First-principles data

According to DFT-r2SCAN, Cs₂KLi₃Se₃O₁₂ in Imm2 (remark: doubtful: the cell and its end members may not have kept one structure) has a mixing energy relative to CsLiSeO₄ and KLiSeO₄ in the F4̄3m structure of 0.151 meV atom⁻¹.